First-principles data

Compound  Space group  Functional  Result
TaSiC2  P3m1  r2SCAN+rVV10  width of the hyperbolic range of photon energy 0.25 eV; chroma C* 11; lightness L* 69; redness a* 3; yellowness b* 11; share of sunlight that a flat surface absorbs 53 %
Ba2H3Br  No. 164  r2SCAN+rVV10  mean electron mass 0.53 electron masses
AgCu2SbTe4  No. 121  r2SCAN meta-GGA  calculated band gap 0.0 eV
CaCu4P2  R-3m  r2SCAN+rVV10  net moment 0.0 μB per atom